{"compound": "CdHgS2", "space_group": "P-4m2", "method": "LDA", "lowest zone-center optical phonon frequency (negative if imaginary) [1/cm]": 33.71}
{"compound": "wurtzite InN", "space_group": "P63mc", "method": "r2SCAN", "lowest zone-center optical phonon frequency (negative if imaginary) [1/cm]": 87.04}
{"compound": "GaAlP2", "space_group": "P-4m2", "system": "-1% biaxial strain in the (001) plane", "method": "PBE", "lowest zone-center optical phonon frequency (negative if imaginary) [1/cm]": 120.4, "direction-averaged optical dielectric constant": 9.296, "direction-averaged n(0)": 3.049}
{"compound": "MgAgP", "space_group": "Pnma", "system": "-1.5% biaxial strain in the (001) plane", "method": "CHGNet 0.3.0+D3(BJ) (machine-learned potential)", "lowest zone-center optical phonon frequency (negative if imaginary) [1/cm]": 37.01}
{"compound": "NbS2", "system": "sheet", "method": "SevenNet-l3i5 (machine-learned potential)", "lowest zone-center optical phonon frequency (negative if imaginary) [1/cm]": 143.4}
{"compound": "Pb4SnSe3Te2", "space_group": "Cm, No. 8", "method": "PBE", "lowest zone-center optical phonon frequency (negative if imaginary) [1/cm]": -30.60}
{"compound": "CdZn3SeTe3", "space_group": "Pmm2, No. 25", "method": "RPBE", "lowest zone-center optical phonon frequency (negative if imaginary) [1/cm]": 43.38}
{"compound": "zinc-blende HfC", "space_group": "F-43m", "system": "-1.2% uniaxial strain along [111]", "method": "PBEsol", "lowest zone-center optical phonon frequency (negative if imaginary) [1/cm]": 559.7}
{"compound": "Bi4PO4Cl", "space_group": "C2/m, No. 12", "method": "PBEsol", "lowest zone-center optical phonon frequency (negative if imaginary) [1/cm]": 36.22}
{"compound": "NiMgZn2", "space_group": "P4/mmm, No. 123", "system": "keeping the NiHgZn2 lattice", "method": "PBE", "lowest zone-center optical phonon frequency (negative if imaginary) [1/cm]": 113.2}
{"compound": "HfVO4", "space_group": "I-4m2, No. 119", "method": "PET-OMat-S (machine-learned potential)", "lowest zone-center optical phonon frequency (negative if imaginary) [1/cm]": -134.3}
{"compound": "Zr2S3Se", "space_group": "P3m1", "method": "LDA", "lowest zone-center optical phonon frequency (negative if imaginary) [1/cm]": 32.62}
{"compound": "Sc3Ga2N5", "space_group": "I4/mmm", "method": "PET-OMAD-S (machine-learned potential)", "lowest zone-center optical phonon frequency (negative if imaginary) [1/cm]": 84.84}
{"compound": "Ga4Al2As5Sb", "space_group": "Pm, No. 6", "method": "PBEsol", "lowest zone-center optical phonon frequency (negative if imaginary) [1/cm]": 48.38}
{"compound": "SiGe", "space_group": "Pmma, No. 51", "method": "PBE", "lowest zone-center optical phonon frequency (negative if imaginary) [1/cm]": 100.1}
{"compound": "BaSrZr2O6", "space_group": "Fm-3m, No. 225", "method": "PBE", "lowest zone-center optical phonon frequency (negative if imaginary) [1/cm]": -135.5}